DFT results

r²SCAN+rVV10 gives the (0001) surface of CdO [P63/mmc] (4.7 Å film) a γ_surf of 0.77 J m-2. Experiment gives CdO (Fm-3m) a mean surface energy of 0.5 J/m² (rough surface enthalpy from heat of dissolution of powder, heat of solution calorimetry).

HSE06 predicts that Cs2InCrI2Cl4 [No. 139] (remark: doubtful: the cell and its end members may not have kept one structure) has an enthalpy of mixing ΔH_mix from the Fm-3m end members Cs2InCrCl6 and Cs2InCrI6 of 21.57 meV atom⁻¹.

SevenNet-0 (machine-learned potential) predicts that Ba6RuOsN6O [No. 146] has an isotropic shear modulus μ (Hill approximation) of 13.25 GPa, a VRH Young's modulus of 35.24 GPa, a max. Γ phonon freq. (computed cell) of 719.7 cm^-1, an enthalpy of mixing ΔH_mix from the R-3 end members Ba6Os2N6O and Ba6Ru2N6O of -1.503 meV atom⁻¹, a νH of 0.330 and an aggregate compressional wave velocity VP of 2.954 km s⁻¹.

PBEsol+SOC gives PrIr2Ge2 [No. 129] a magnetization M of 0.39 Bohr magnetons per atom.

PBEsol predicts that Pd8Cu [No. 139] has an elastic constant C33 of 246.1 GPa, an elastic constant C44 of 89.17 GPa, a νH of 0.360, an aggregate compressional wave velocity VP of 4.885 km s⁻¹, a vt (polycrystal) of 2.281 km s⁻¹ and a Debye temperature ΘD from the average sound velocity of 315.5 K.

HISS predicts that the (010) surface of Na3H2I [Immm] (9.4 Å film) (remark: doubtful: it includes the strain energy of another functional's geometry) has a γ_surf of 0.23 J m-2.

r²SCAN+rVV10 predicts that a neutral Al vacancy (V_Al) (next to 10 Al and 4 Cr) in CrAl2 [No. 63] (cell size N_atoms = 48) has an average DOS within approximately ±0.4 eV of the Fermi level of 0.326 states/eV per atom, a DOS spin polarization near EF of -0.44 %, a total spin moment per cell of 0.167 μ_B and a largest local magnetic moment (spin contribution) of 2.577 μ_B.

LDA gives the (110) surface of Y5Bi4S [No. 87] (film 20.4 angstroms in thickness) an average DOS within approximately ±0.2 eV of the Fermi level of 0.299 states/eV per atom.